Computed values

1. ordered Cd₀.₂Hg₀.₂Zn₀.₆Se [R3m, No. 160]: Stillinger-Weber (force field) second-order elastic constant C44 21.90 GPa, polycrystalline Poisson's ratio ν (Hill average) 0.307, longitudinal wave velocity of the polycrystalline aggregate 3.997 km s⁻¹, S-wave velocity of the polycrystalline material 2.109 km s⁻¹, θ_D from the mean sound velocity 241.1 K